Cl2 Mg1 S1 Sr1 (P2/m); HSE06; calculated minimum direct energy gap 4.170 eV; m_h* (harmonic average over directions) 0.952 m0
As3 Cs1 Zn4 (P4/mmm); PBEsol (remark: doubtful: the gap is so narrow that the bands may be crossed or inverted); calculated minimum direct energy gap 0.102 eV